DFT results

r²SCAN predicts that Nb2CoB2H in P4/mbm (without spin polarization) has a theoretical density of 7.78 g cm⁻³, a cohesive energy of 5.90 eV/atom and a total DOS at the Fermi energy of 0.88 per eV per atom.

optB86b-vdW predicts that Pa2Re in R-3m has a theoretical density of 17.12 g cm⁻³, an energy above the lowest-energy combination of other phases of 298 meV atom⁻¹ and a total DOS at the Fermi energy of 1.40 per eV per atom.

r2SCAN+rVV10 gives SmI2Br in C2/m a theoretical density of 4.72 g cm⁻³ and an energy above the lowest-energy combination of other phases of 34 meV atom⁻¹.

PBE predicts that Lu2Ni3Si in P63/mmc has a theoretical density of 10.17 g cm⁻³, an energy above the lowest-energy combination of other phases of 1 meV atom⁻¹, a cohesive energy of 5.19 eV/atom and a total DOS at the Fermi energy of 0.48 per eV per atom.

PBE predicts that CoNbCl6 in Fdd2 has a theoretical density of 2.73 g cm⁻³ and a cohesive energy of 3.64 eV/atom.

r²SCAN gives KLaGeS4 in P21 a theoretical density of 3.31 g cm⁻³, an energy above the lowest-energy combination of other phases of -35 meV atom⁻¹ and a cohesive energy of 4.45 eV/atom.

PBEsol predicts that HoHg2 in P6/mmm has a theoretical density of 13.88 g cm⁻³ and a total DOS at the Fermi energy of 0.54 per eV per atom.

r2SCANh predicts that Mg2TiC2 in P-3m1 has a theoretical density of 2.96 g cm⁻³ and an energy above the lowest-energy combination of other phases of 380 meV atom⁻¹.

PBE gives CaSO4 in I4_1/a a theoretical density of 3.17 g cm⁻³ and a cohesive energy of 5.02 eV/atom. In experiments on CaSO4 (Cmcm), the cohesive energy is 2887.8 kJ/mol (298 K, standard enthalpy of atomisation). In experiments on CaSO4 (anhydrite, Cmcm), the density is 2.93 g/cm³ (given as specific gravity).

r2SCAN+rVV10 gives alpha-MoCl3 a theoretical density of 3.70 g cm⁻³, an energy above the lowest-energy combination of other phases of -88 meV atom⁻¹ and a cohesive energy of 3.75 eV/atom. In the lab, it shows a density of 3.74 g/cm³ (α).

r²SCAN predicts that K2Sr3O4 in P-3m1 has a theoretical density of 3.43 g cm⁻³, an energy above the lowest-energy combination of other phases of 62 meV atom⁻¹, a cohesive energy of 4.36 eV/atom and a total DOS at the Fermi energy of 0.10 per eV per atom.

r²SCAN gives SnP7 in R-3 a theoretical density of 2.60 g cm⁻³ and a cohesive energy of 3.34 eV/atom.